With HISS, we obtain for V_P near the interface of HfO<sub>2</sub> with the In-terminated (001) face of InP (2.0 Å into the InP from interface 2, the lower cation-terminated (001) face of InP against HfO2, at a site bonded to 4 In) (remark: one site in one model; includes a wider rearrangement of the stack; the same calculation in HSE06 missed its lab check) a U_eff = E(q+1) + E(q−1) − 2E(q) at q = +1 of 0.84 eV, a U_eff = E(q+1) + E(q−1) − 2E(q) at q = 0 of 0.10 eV and a U_eff = E(q+1) + E(q−1) − 2E(q) at q = -1 of 0.73 eV.